At the r2SCAN+rVV10 level, Cl₄Tl (space group C2/m) shows an electron occupation of the 6s subshell per thallium atom of 1.0, an occupied Tl 6s band center relative to the valence band maximum of -6.13 eV, an electron occupation of the 6p subshell per thallium atom of 1.3, an electron occupation of the 3p subshell per chlorine atom of 5.2 and an occupied Cl 3p band center relative to the valence band maximum of -1.96 eV.